Calculated properties

We ran r2SCAN+U on Ba₂CoO₄ in #14 and found that its gain of a non-collinear order over the lowest collinear one is 0.0 meV per magnetic atom, its gain of a non-collinear order with the crystal held is 0.0 meV per magnetic atom, its gain of a non-coplanar order over the lowest flat or collinear one is 0.0 meV per magnetic atom, its gain of the lowest order found, collinear or not, over the try's own is 0.0 meV per magnetic atom, its net moment per magnetic atom with spins free to turn is 0.00 μB and its magnetisation with spins free to turn is 0.00 T.

We ran DFT-r2SCAN on Ta₂Mn₃Ir in #166 and found that its gain of a non-collinear order over the lowest collinear one is 12.3 meV per magnetic atom, its gain of a non-collinear order with the crystal held is 24.8 meV per magnetic atom, its gain of a non-coplanar order over the lowest flat or collinear one is 0.0 meV per magnetic atom, its gain of the lowest order found, collinear or not, over the try's own is 12.3 meV per magnetic atom, its angle between the nearest spins that lie on no one line is 120 ° and its net moment per magnetic atom with spins free to turn is 0.00 μB.

We ran DFT-r2SCAN on MnGe in #198 and found that its gain of a non-collinear order over the lowest collinear one is 0.0 meV per magnetic atom, its gain of a non-collinear order with the crystal held is 0.0 meV per magnetic atom, its gain of a non-coplanar order over the lowest flat or collinear one is 0.0 meV per magnetic atom, its gain of the lowest order found, collinear or not, over the try's own is 0.0 meV per magnetic atom, its net moment per magnetic atom with spins free to turn is 0.00 μB and its magnetisation with spins free to turn is 0.00 T.

We ran r2SCAN+U on Ni₂SiO₄ in #227 and found that its gain of a non-collinear order over the lowest collinear one is 0.6 meV per magnetic atom, its gain of a non-collinear order with the crystal held is 0.6 meV per magnetic atom, its gain of a non-coplanar order over the lowest flat or collinear one is 0.0 meV per magnetic atom, its gain of the lowest order found, collinear or not, over the try's own is 1.1 meV per magnetic atom, its angle between the nearest spins that lie on no one line is 45 ° and its net moment per magnetic atom with spins free to turn is 0.00 μB.

When Sc2Mn3Ir in C2/m is calculated with DFT-r2SCAN, the gain of a non-collinear order over the lowest collinear one is 0.0 meV per magnetic atom, the gain of a non-collinear order with the crystal held is 0.0 meV per magnetic atom, the gain of a non-coplanar order over the lowest flat or collinear one is 0.0 meV per magnetic atom, the gain of the lowest order found, collinear or not, over the try's own is 0.0 meV per magnetic atom, the net moment per magnetic atom with spins free to turn is 0.78 μB and the magnetisation with spins free to turn is 0.28 T.

We ran DFT-r2SCAN on LuZnFeO₄ in #160 and found that its gain of a non-collinear order over the lowest collinear one is 8.7 meV per magnetic atom, its gain of a non-collinear order with the crystal held is 18.4 meV per magnetic atom, its gain of a non-coplanar order over the lowest flat or collinear one is 0.0 meV per magnetic atom, its gain of the lowest order found, collinear or not, over the try's own is 8.7 meV per magnetic atom, its angle between the nearest spins that lie on no one line is 120 ° and its net moment per magnetic atom with spins free to turn is 0.00 μB.

We ran DFT-r2SCAN on paramelaconite (Cu₄O₃) and found that its gain of a non-collinear order over the lowest collinear one is 0.0 meV per magnetic atom, its gain of a non-collinear order with the crystal held is 0.0 meV per magnetic atom, its gain of a non-coplanar order over the lowest flat or collinear one is 0.0 meV per magnetic atom, its gain of the lowest order found, collinear or not, over the try's own is 0.0 meV per magnetic atom, its net moment per magnetic atom with spins free to turn is 0.00 μB and its magnetisation with spins free to turn is 0.00 T.

We ran r2SCAN+U on Mg₂VO₃ in #164 and found that its gain of a non-collinear order over the lowest collinear one is 9.8 meV per magnetic atom, its gain of a non-collinear order with the crystal held is 27.6 meV per magnetic atom, its gain of a non-coplanar order over the lowest flat or collinear one is 0.0 meV per magnetic atom, its gain of the lowest order found, collinear or not, over the try's own is 9.8 meV per magnetic atom, its angle between the nearest spins that lie on no one line is 120 ° and its net moment per magnetic atom with spins free to turn is 0.00 μB.